First-principles data

When Cu2CdGeSeS3 [Cm] is calculated with phonons at Γ and the response to a field (r2SCAN), the low-frequency dielectric constant used as input to AMSET is 11.6 and the effective phonon energy for polar optical scattering is 28 meV. When YBi3Te6 [R3m, #160] is calculated with phonons at Γ and the response to a field (r2SCAN+rVV10), the low-frequency dielectric constant used as input to AMSET is 49.5 and the effective phonon energy for polar optical scattering is 15 meV. When Cd2ZnTe3 [Cc, #9] (temperature: 600, bands: hse06, carriers: holes, doping: 19) is calculated with phonons at Γ and the response to a field (r2SCAN+rVV10), the low-frequency dielectric constant used as input to AMSET is 10.5 and the effective phonon energy for polar optical scattering is 22 meV. We ran phonons at Γ and the response to a field (r2SCAN+rVV10) on GaAlSb2 [I-42d, #122] and found that its low-frequency dielectric constant used as input to AMSET is 13.4 and its effective phonon energy for polar optical scattering is 31 meV. When Ca3BN3 [P4/mmm] is calculated with phonons at Γ and the response to a field (r2SCAN), the low-frequency dielectric constant used as input to AMSET is 15.7 and the effective phonon energy for polar optical scattering is 58 meV. When monoclinic zinc tungsten oxide is calculated with phonons at Γ and the response to a field (r2SCAN), the low-frequency dielectric constant used as input to AMSET is 17.8 and the effective phonon energy for polar optical scattering is 62 meV. When CsGaS2-mC16 is calculated with phonons at Γ and the response to a field (r2SCAN), the low-frequency dielectric constant used as input to AMSET is 7.8 and the effective phonon energy for polar optical scattering is 17 meV. When AgIn3P2Te2 [P-4m2, #115] is calculated with phonons at Γ and the response to a field (r2SCAN+rVV10), the low-frequency dielectric constant used as input to AMSET is 12.9 and the effective phonon energy for polar optical scattering is 30 meV.